First-principles data

At the HSE level, V_Si plus added H close to the interface between Si4O5N2 and Si(001) (3.4 Å into the Si from interface 1) (remark: one site in one model) shows a net spin moment (charge state +1) of 0.00 μB, a length of the H atom's shortest bond, to Si (charge state +1) of 1.491 Å and an intrinsic atomic orbital (IAO) charge of the H atom (charge state +1) of -0.10 e.
According to HSE, oxygen vacancy near the a-HfO2/a-Al2O3 interface (1.9 Å into the amorphous Al2O3 from interface 1, at a site bonded to 3 Al) (remark: one site in one model) has a net spin moment (charge state 0) of 0.00 μB and a shortest distance across the vacancy, Al-Al (charge state 0) of 2.60 Å.
At the HSE level, an O vacancy with added Cl near the interface of Al2O3 on As-terminated In0.5Ga0.5As(001) (1.0 Å into the amorphous Al2O3 from interface 1, the upper As-terminated (001) face of In0.5Ga0.5As against Al2O3) (remark: one site in one model) shows a net spin moment (charge state 0) of 1 μB, a length of the Cl atom's shortest bond, to Al (charge state 0) of 2.199 Å, an intrinsic atomic orbital (IAO) charge of the Cl atom (charge state 0) of -0.17 e and a largest Hirshfeld spin of one atom, on Al (charge state 0) of 0.30 μB.
According to HSE, interstitial carbon near the 4H-SiC(0001)/Al2O3 interface (3.1 Å into the amorphous Al2O3 from interface 1, the Si face, (0001), of 4H-SiC against Al2O3, bonded to 1 Al + 2 O at charge +2, bonded to 4 Al at charge -4) (remark: one site in one model; its depth differs with its charge) has a net spin moment (charge state +1) of 1 μB, a length of the C atom's shortest bond, to O (charge state +1) of 1.383 Å, an intrinsic atomic orbital (IAO) charge of the C atom (charge state +1) of -0.02 e and a largest Hirshfeld spin of one atom, on C (charge state +1) of 0.56 μB.
At the HSE level, near-interface O interstitial in the o-Hf0.5Zr0.5O2(100)/a-SiO2 stack (1.0 Å into the amorphous SiO2 from interface 2, bonded to 1 O at charge +2, bonded to 1 Hf + 1 Si at charge -2) (remark: one site in one model) shows a net spin moment (charge state +1) of 1 μB, a length of the O atom's shortest bond, to O (charge state +1) of 1.286 Å, an intrinsic atomic orbital (IAO) charge of the O atom (charge state +1) of -0.21 e and a largest Hirshfeld spin of one atom, on O (charge state +1) of 0.51 μB.
According to HSE, a missing Ge atom close to the SiO2/Ge(001) heterointerface (0.8 Å into the Ge from interface 1, at a site bonded to 2 Ge + 2 O) (remark: one site in one model; the defect moves or rebonds away from this site) has a net spin moment (charge state -3) of 1 μB, a shortest distance across the vacancy, O-Ge (charge state -3) of 1.81 Å and a largest Hirshfeld spin of one atom, on Ge (charge state -3) of 0.16 μB.
At the HSE level, Pd interstitial within a freestanding 2H-MoSe2 monolayer (remark: the same atoms are lower as another defect; may be a broken-symmetry spin state; such sites, shapes and spins missed their lab check) shows a net spin moment (charge -1) of 1 μB.
At the r²SCAN level, an added gallium atom in amorphous SiOₓ at x = 1.75 (charge +3, mean over cells' lowest sites) (remark: the glass is a bond-switching model) shows a net spin moment of 0.0 μB.
According to HSE, V_Si near the SiO2/4H-SiC(1-100) interface (5.5 Å into the 4H-SiC from interface 1, at a site bonded to 4 C) (remark: one site in one model; the defect moves or rebonds away from this site) has a net spin moment (charge state +2) of 0.00 μB and a shortest distance across the vacancy, C-C (charge state +2) of 1.50 Å.
At the HSE level, aluminum on the gallium site near the interface of a-Al2O3 on a-InGaZnO4 (6.3 Å into the amorphous InGaZnO4 from interface 1, at a site bonded to 4 O) (remark: one site in one model) shows a net spin moment (charge state 0) of 0.00 μB, a length of the Al atom's shortest bond, to O (charge state 0) of 1.763 Å and an intrinsic atomic orbital (IAO) charge of the Al atom (charge state 0) of 1.16 e.
According to r2SCAN+rVV10, one H2 molecule on free-standing graphene with a trivacancy (dissociated and chemisorbed) (remark: bonds of the sheet break open; one such state, which may not be the lowest) has a net spin moment of 2 μB.
According to HSE, an O vacancy near the interface of Al2O3 on Si(001) (0.5 Å into the amorphous Al2O3 from interface 2, the lower (001) face of Si against Al2O3, at a site bonded to 1 Al + 1 Si) (remark: one site in one model) has a net spin moment (charge state +2) of 0.00 μB and a shortest distance across the vacancy, Si-Al (charge state +2) of 5.03 Å.
At the HSE level, V_O defect in the interface region of Al2O3 on Ge(001) (0.4 Å into the amorphous Al2O3 from interface 1, the upper (001) face of Ge against Al2O3, at a site bonded to 1 Al + 2 Ge) (remark: one site in one model; the carrier is trapped on other atoms nearby; its rebonding leaves an atom further out short of a bond) shows a net spin moment (charge state -1) of 1 μB, a shortest distance across the vacancy, Ge-Al (charge state -1) of 3.29 Å and a largest Hirshfeld spin of one atom, on Ge (charge state -1) of 0.28 μB.
According to HSE06+D3(BJ), an O vacancy with added N near the interface of amorphous SiO2 on monolayer MoS2 (1.8 Å into the amorphous SiO2 from interface 1) (remark: one site in one model) has a net spin moment (charge state 0) of 1 μB, a length of the N atom's shortest bond, to Si (charge state 0) of 1.729 Å, an intrinsic atomic orbital (IAO) charge of the N atom (charge state 0) of -0.80 e and a largest Hirshfeld spin of one atom, on N (charge state 0) of 0.77 μB.
At the HSE level, near-interfacial In_i defect in an a-HfO2/a-In3GaZn2O8 stack (2.3 Å into the amorphous In3GaZn2O8 from interface 1, bonded to 5 O at charge +3, bonded to 1 In + 4 O at charge +1) (remark: one site in one model) shows a net spin moment (charge state +1) of 0.00 μB, a length of the In atom's shortest bond, to O (charge state +1) of 2.079 Å and an intrinsic atomic orbital (IAO) charge of the In atom (charge state +1) of 0.78 e.
At the HSE level, nitrogen on the oxygen site near the interface of a-HfO2 on a-InGaZn4O7 (0.7 Å into the amorphous HfO2 from interface 2, at a site bonded to 3 Hf) (remark: one site in one model; its depth differs with its charge) shows a net spin moment (charge state +5) of 0.00 μB, a length of the N atom's shortest bond, to O (charge state +5) of 1.224 Å and an intrinsic atomic orbital (IAO) charge of the N atom (charge state +5) of 0.32 e.